SiMe3(NMe2) adsorbed on α-cristobalite SiO2(101) with 4.9 F per nm², coverage 0.61 per nm², intact; RPBE-D3//r2SCAN+rVV10 (remark: not checked against measurements); E_ads (negative for stable adsorption): -0.36 eV